First-principles data

compound	space group	case	theory	remark	net spin moment (charge +8) [μB]
monoclinic HfO2	P21/c	C on O's site next to C on O's site	hybrid DFT (HSE06)	C_O–C_O(+8) may not be converged; the host may rearrange around C_O–C_O(+8); a level of C_O–C_O may be missing	0